r2SCAN+U gives MgFe2O4 (R3m) a max. atomic moment of 3.97 μB, a μ0M of 0.78 T and an energetic preference for ferromagnetism over the lowest-lying alternative ordering of -128 meV per magnetic atom. In experiments on MgFe2O4 (Fd-3m), the saturation magnetisation is 0.14 T (298 K). In experiments on MgFe2O4 (spinel, Fd-3m), the ordered moment is 3.89 μB (for Fe, Fe3+ on tetrahedral A site, 14 mol% Mg on A sites, neutron diffraction).
PBE predicts that Ni3Sn-type Sc₃In has a formation energy from the elements of -0.30 eV atom⁻¹.